## α-cristobalite SiO2(101) surface with 2.4 trimethylsiloxy and 2.4 OH groups per nm², band of the Si-C stretch of CH3 bonded to Si (one mode per cell) at the reacting site after the step O-H* + HfCl4 → O-HfCl3* + HCl, cell area 1.6 nm²
DFT (PBEsol) results
remark: not checked against measurements; one of several forms of this termination; the product may have lower forms; less sure, as it couples to atoms that were held; rough, from few k-points
total in-plane IR intensity per cell (both components added): 18 km/mol